Simulation summary

1. LiZnGe in P-6m2: r²SCAN net magnetic moment μ 0.0 μB/atom
2. V<sub>2</sub>SiS<sub>4</sub> in Fd-3m, no. 227: r²SCAN net magnetic moment μ 0.0 μB/atom
3. Rb2GeO3 in Cmc21: r²SCAN+U net magnetic moment μ 0.0 μB/atom
4. magnesium scandium chromium sulfide Mg<sub>2</sub>ScCr<sub>3</sub>S<sub>8</sub> in R-3m, no. 166: r²SCAN largest local moment 2.79 μ_B, net magnetization 0.00 T, energy of the lowest non-ferromagnetic order relative to the ferromagnetic state -2 meV per magnetic atom
5. cesium sodium molybdenum fluoride Cs<sub>2</sub>NaMoF<sub>6</sub> in Fm-3m, no. 225: r²SCAN+U, at 300 K with vibrations vibrationally corrected r²SCAN+U equilibrium volume at 300 K 17.83 Å³/atom
6. nickel oxide Ni<sub>2</sub>O<sub>3</sub> in R-3c, no. 167: r²SCAN+U computed E<sub>gap</sub> 0.0 eV
7. thallium copper sulfide TlCu<sub>3</sub>S<sub>2</sub> in P6<sub>3</sub>/mmc, no. 194: HSE06 formation energy per atom -0.3 eV atom⁻¹; vs experiment: TlCu3S2 (C2/m): formation enthalpy = -145.8 kJ/mol (298 K, EMF)
8. KTlTeCl<sub>6</sub> in P312, no. 149: r²SCAN+rVV10 atomic volume 33 Å³/atom